r2SCAN meta-GGA gives Sr2Pd4InSn (P-3m1) a number of electrons in occupied 5s states per Sn atom of 1.5, a band center ε_5s − E_F of occupied Sn states of -7.79 eV, a number of electrons in occupied 5p states per Sn atom of 3.1 and a band center ε_5p − E_F of occupied Sn states of -2.79 eV.

r2SCAN+rVV10 gives monoclinic FrBiO₂ (C2/c) a number of electrons in occupied 6s states per Bi atom of 1.5, an occupied Bi 6s band centre relative to the VBM of -8.46 eV, a number of electrons in occupied 6p states per Bi atom of 1.6, an occupied Bi 6p band centre relative to the VBM of -2.83 eV, a number of electrons in occupied 2p states per O atom of 5.1 and an occupied O 2p band centre relative to the VBM of -1.79 eV.

r2SCAN+rVV10 predicts that rhombohedral CsK₂Cu₃As₂ (R-3m) has a number of electrons in occupied 4s states per As atom of 1.7, an occupied As 4s band centre relative to the VBM of -10.22 eV, a number of electrons in occupied 4p states per As atom of 4.5 and an occupied As 4p band centre relative to the VBM of -1.95 eV.

r2SCAN meta-GGA gives Sr3BiO6 (R-3) a number of electrons in occupied 6s states per Bi atom of 1.0, a band center ε_6s − E_F of occupied Bi states of -7.86 eV, a number of electrons in occupied 6p states per Bi atom of 1.1, a band center ε_6p − E_F of occupied Bi states of -3.19 eV, a number of electrons in occupied 2p states per O atom of 5.1 and a band center ε_2p − E_F of occupied O states of -1.20 eV.

r2SCAN meta-GGA predicts that orthorhombic Ba₃MgGeN₄ (Pnna) has a number of electrons in occupied 2p states per N atom of 4.6 and an occupied N 2p band centre relative to the VBM of -1.59 eV.

r2SCAN meta-GGA predicts that tetragonal Sr₃Cu₂O₆ (I4/mmm) has a number of electrons in occupied 3d states per Cu atom of 9.0, a band center ε_3d − E_F of occupied Cu states of -3.68 eV, a number of electrons in occupied 2p states per O atom of 5.2 and a band center ε_2p − E_F of occupied O states of -2.47 eV.

r2SCAN+rVV10 predicts that tetragonal BaVP (P4/nmm) has a number of electrons in occupied 5p states per Ba atom of 6.0, a band center ε_5p − E_F of occupied Ba states of -14.20 eV, a number of electrons in occupied 3d states per V atom of 4.0, a band center ε_3d − E_F of occupied V states of -1.82 eV, a number of electrons in occupied 3p states per P atom of 4.3 and a band center ε_3p − E_F of occupied P states of -3.56 eV.

r2SCAN+U+rVV10 predicts that triclinic CsMgCo₂Br₈ (P-1) has a number of electrons in occupied 5p states per Cs atom of 6.0, a band center ε_5p − E_F of occupied Cs states of -6.64 eV, a number of electrons in occupied 3d states per Co atom of 7.2, a band center ε_3d − E_F of occupied Co states of -3.41 eV, a number of electrons in occupied 4p states per Br atom of 5.5 and a band center ε_4p − E_F of occupied Br states of -1.60 eV.

r2SCAN meta-GGA predicts that tetragonal Ca₃Hg₂In (P4/mmm) has a number of electrons in occupied 5d states per Hg atom of 10, a band center ε_5d − E_F of occupied Hg states of -7.57 eV, a number of electrons in occupied 5s states per In atom of 1.6, a band center ε_5s − E_F of occupied In states of -5.18 eV, a number of electrons in occupied 5p states per In atom of 3.0 and a band center ε_5p − E_F of occupied In states of -1.45 eV.

r2SCAN+rVV10 gives Ag2SbAsTe4 (P2/m) a number of electrons in occupied 4d states per Ag atom of 9.9, a band center ε_4d − E_F of occupied Ag states of -4.53 eV, a number of electrons in occupied 5s states per Sb atom of 1.9, a band center ε_5s − E_F of occupied Sb states of -9.11 eV, a number of electrons in occupied 5p states per Sb atom of 2.8 and a band center ε_5p − E_F of occupied Sb states of -4.23 eV.

r2SCAN+rVV10 predicts that tetragonal Cs₂LiAuCl₆ (I4/mmm) has a number of electrons in occupied 5p states per Cs atom of 6.0, an occupied Cs 5p band centre relative to the VBM of -6.00 eV, a number of electrons in occupied 5d states per Au atom of 9.0, an occupied Au 5d band centre relative to the VBM of -3.72 eV, a number of electrons in occupied 3p states per Cl atom of 5.6 and an occupied Cl 3p band centre relative to the VBM of -1.46 eV.

r2SCAN+rVV10 predicts that hexagonal NpHBr₂ (P6₃/mmc) has a number of electrons in occupied 6d states per Np atom of 2.0, a number of electrons in occupied 5f states per Np atom of 4.2, an occupied Np 5f band centre relative to the VBM of -0.40 eV, a number of electrons in occupied 1s states per H atom of 1.1, an occupied H 1s band centre relative to the VBM of -3.71 eV and a number of electrons in occupied 4p states per Br atom of 5.2.

r2SCAN meta-GGA gives orthorhombic Sr₂CuGa₃ (Fmmm) a number of electrons in occupied 3d states per Cu atom of 9.8, a band center ε_3d − E_F of occupied Cu states of -2.86 eV, a number of electrons in occupied 4s states per Ga atom of 1.3, a band center ε_4s − E_F of occupied Ga states of -6.16 eV, a number of electrons in occupied 4p states per Ga atom of 2.7 and a band center ε_4p − E_F of occupied Ga states of -1.94 eV.

r2SCAN+rVV10 gives monoclinic C₅H₉Cl₂N₃ (P2₁/c) a number of electrons in occupied 2p states per C atom of 2.8, an occupied C 2p band centre relative to the VBM of -5.27 eV, a number of electrons in occupied 1s states per H atom of 0.6, an occupied H 1s band centre relative to the VBM of -6.77 eV, a number of electrons in occupied 2p states per N atom of 3.6 and an occupied N 2p band centre relative to the VBM of -7.11 eV.

r2SCAN meta-GGA predicts that monoclinic Pr₂Ta₂O₇Cl₂ (C2/m) has a number of electrons in occupied 3p states per Cl atom of 5.4 and an occupied Cl 3p band centre relative to the VBM of -1.46 eV.

r2SCAN meta-GGA predicts that tetragonal La₂TiIr₄Ga₃ (P-4m2) has a number of electrons in occupied 5d states per Ir atom of 8.0, a band center ε_5d − E_F of occupied Ir states of -2.75 eV, a number of electrons in occupied 4s states per Ga atom of 1.2, a band center ε_4s − E_F of occupied Ga states of -7.19 eV, a number of electrons in occupied 4p states per Ga atom of 2.2 and a band center ε_4p − E_F of occupied Ga states of -3.28 eV.